First-principles data

We ran r²SCAN+rVV10 on Bi3 In1 Se6 (P2₁/m) and found that its K0 is 30 GPa.
We ran Boltzmann equation in r²SCAN+rVV10, with Zn's mass set to 24.3 on Mg4 S5 Zn1 (R3m) (temperature: 300, grain: 20, mass of: Zn, mass: 24.3) and found that its mean LTC at 300 K and 20 nm grain size from BTE calculations with the r2SCAN meta-GGA after changing one element's atomic mass is 7.79 W/m-K.
When B2 C2 La1 (P4/mbm) is calculated with DFT-PBEsol, the K0 is 173 GPa.
We ran DFT-r2SCAN on the (131) surface plane of Hf5 Mg1 N6 (C2/m) and found that its E_surf is 1.65 J/m^2.
We ran DFT-r2SCAN on C5 Nb2 Ta4 (C2/m) and found that its density is 12.15 g/cm^3, its energy relative to competing phases is 5 meV atom⁻¹, its atomization energy per atom is 8.20 eV/atom and its DOS at EF is 0.33 per eV per atom.
We ran r²SCAN+rVV10 on Tl2ZnSnS4 (I-42m) and found that its frequency of the softest optical mode at the Brillouin-zone center is 16 cm⁻¹ and its highest optical phonon frequency for q → 0 including the nonanalytic term is 378 cm⁻¹.
When pseudobrookite Sc₂TiO₅ is calculated with r²SCANh, the computed bandgap energy is 4.59 eV.
We ran DFT-r2SCAN on gamma-Ca₂GeO₄ and found that its shear elastic modulus is 49 GPa and its Young's modulus of elasticity is 124 GPa.
When Ba2HfO4 (I4/mmm) is calculated with r²SCAN0, the computed direct gap Eg^dir is 6.03 eV, the density is 7.42 g/cm^3 and the energy relative to competing phases is -10 meV atom⁻¹.
When Ca1 Rh2 Si2 (I4/mmm) is calculated with DFT-r2SCAN, the heat of formation is -1.04 eV/atom.
When AlB2-type MnB₂ (P6/mmm) is calculated with r²SCAN, for the best-conducting or the mean polarisation (remark: above a zero of ε1 at 0.37 eV that is too damped to count), the lowest plasmon energy (best-conducting or mean polarization) is 23.99 eV.
We ran linear response in PBEsol on Ca1 Pd1 Si1 (P2₁/c) and found that its electron-phonon coupling constant λ is 0.45.
We ran r²SCAN+rVV10 on Ba1 S4 Sn3 (Pm) and found that its K0 is 39 GPa.
We ran DFT-r2SCAN on Au1 In1 Se2 (I-42m) and found that its lattice thermal conductivity κa at 300 K from r2SCAN BTE calculations is 3.37 W/m-K, its κ_lat,b (300 K, BTE, r2SCAN) is 3.37 W/m-K, its lattice thermal conductivity κL in the c direction at 300 K from the phonon BTE with the r2SCAN functional is 1.08 W/m-K, its phonon mean free path at 50% cumulative lattice thermal conductivity at 300 K (BTE, r2SCAN) is 33.6 nm, its isotopically pure average lattice thermal conductivity at 300 K (r2SCAN, BTE) is 2.62 W/m-K and its Γ_4ph/Γ_total of heat-carrying phonons at 300 K (r2SCAN, BTE) is 14.8 %.
When C1 Tb2 Te1 (P6₃/mmc) is calculated with DFT-HSE06, the heat of formation is -1.02 eV/atom.
When N3 Sc1 Zr2 (C2/m) is calculated with DFT-r2SCAN, the density is 6.31 g/cm^3, the energy relative to competing phases is 5 meV atom⁻¹, the atomization energy per atom is 7.00 eV/atom and the DOS at EF is 0.26 per eV per atom.
We ran Boltzmann equation in r²SCAN on Cu3Ga3SiSe8 (P-4) and found that its off-diagonal share of the lattice thermal conductivity at 300 K from r2SCAN Boltzmann transport is 2.07 %, its κL,max/κL,min (r2SCAN, 300 K) is 1.12, its lattice thermal conductivity along the least conductive direction at 300 K (r2SCAN) is 5.59 W/m-K, its mean relative phonon linewidth at 300 K (r2SCAN) is 1.5 % and its directionally averaged lattice thermal conductivity κL at 300 K from the r2SCAN phonon BTE is 5.80 W/m-K.
When O19 Ta7 Y1 (P-6c2) is calculated with DFT-r2SCAN, the computed Kane parameter Ep for the transition across the lowest direct bandgap is 0.00 eV.
When the (10-10) surface plane of C2 Ga1 Nb3 (P6₃/mmc) is calculated with DFT-r2SCAN, the workfunction is 3.93 eV.
We ran linear response in r²SCAN on C1 In1 V2 (P6₃/mmc) and found that its electron-phonon coupling constant λ is 0.34.
When H1 La1 S1 (P6₃/mmc) is calculated with DFT-r2SCAN, the average volume per atom is 18.1 A^3/atom.
We ran anisotropic Eliashberg theory in r²SCAN on N3 O1 Ti8 (C2/m) and found that its superconducting transition temperature from anisotropic Eliashberg theory with the r2SCAN functional is 9.3 K.
When Li1 O2 Ta1 (P6₃/mmc) (gap: G0W0, wavelength: 365, period: 100, width: 30, height: 150) is calculated with r²SCAN with the gap of G0W0 from r²SCAN, with independent particles, the optical constant n of the film at a wavelength of 365 nm is 3.17 and the imaginary part of the film's refractive index at 365 nm is 0.52.
When the (102) surface plane of Al1 Co4 Mn3 (I4/mmm) is calculated with DFT-r2SCAN, the workfunction is 4.01 eV.
When Ta2Rh3Ge (P63/mmc) is calculated with DFT-r2SCAN, the average volume per atom is 15.2 A^3/atom.
When Ga4 La1 Mg2 (Immm) is calculated with DFT-r2SCAN, the K0 is 61 GPa.
We ran G0W0 from r²SCAN on Hg2 Ni3 S2 (R-3m) and found that its hot-electron lifetime at 2 eV (G0W0) is 4.4 fs, its inelastic mean free path (IMFP) of 2 eV electrons from G₀W₀ is 3.2 nm, its inelastic mean free path (IMFP) of 5 eV electrons from G₀W₀ is 1.2 nm, its G0W0 quasiparticle lifetime of holes 2 eV below the Fermi level is 1.9 fs and its inelastic scattering length of holes at 2 eV in the G0W0 approximation is 0.21 nm.
We ran PBE0 on Cu2 O2 Sr1 (I4₁/amd) and found that its magnetization M is 0.00 μB per atom.
When the (013) surface plane of Nb1 Rh1 Si1 (Pnma) is calculated with DFT-r2SCAN, the E_surf is 2.64 J/m^2.
When Bi4 S2 Se1 (R-3m) is calculated with r²SCAN+D4, the K0 is 35 GPa.
When the (001) surface plane of I5 In1 Sn2 (I4/mcm) is calculated with r²SCAN+rVV10, the ionization potential (IP) is 5.84 eV.
We ran the bands' velocities (r²SCAN, with PBEsol's spin-orbit correction) on Hf3 O4 Zr9 (R32) and found that its r2SCAN plasma frequency is 1.59 eV.